Calculated properties

| Crystal | Symmetry | System | Theory | Remark | Result |
|---|---|---|---|---|---|
| (110) AlGaCo₂ surface | Fm3̄m | film thickness 4.0 Å | r²SCAN | - | density of states within about 0.2 eV of the Fermi level 0.675 states/eV per atom; spin polarisation near the Fermi level -40.75 %; largest spin moment on one atom 1.417 μB |
| (112̄0) Bi₂AuSb surface | R3̄m | film thickness 10.7 Å | HSE06 | doubtful | density of states within about 0.2 eV of the Fermi level 0.334 states/eV per atom |
| ZnY₅Mg₄ | P4/mmm | - | vdW-DF3-opt1 | - | density of states within about 0.2 eV of the Fermi level 1.278 states/eV per atom |
| (112̄0) SnTi₂N surface | R3m | film thickness 4.6 Å | r²SCAN | - | density of states within about 0.2 eV of the Fermi level 0.633 states/eV per atom |
| (100) PtRh₂Ru surface | I4̄m2 | film thickness 7.6 Å | r²SCAN+SOC | - | density of states within about 0.2 eV of the Fermi level 1.626 states/eV per atom |
| (101̄0) AlZn₂AgLa₄ surface | R3̄m | film thickness 7.6 Å | r²SCAN | - | density of states within about 0.2 eV of the Fermi level 1.058 states/eV per atom |
| NiCu8Ga6 | R-3 | (0001) surface, 9.9 Å film | r²SCAN | - | density of states within about 0.2 eV of the Fermi level 0.318 states/eV per atom |
| ZnAgHf | I4mm | - | PBEsol | - | density of states within about 0.2 eV of the Fermi level 0.794 states/eV per atom; mean Fermi velocity 4.634 10⁵ m/s; shear modulus (Hill average) 35.77 GPa; Young's modulus (Hill average) 97.73 GPa; elastic constant C11 135.6 GPa; elastic constant C12 114.0 GPa |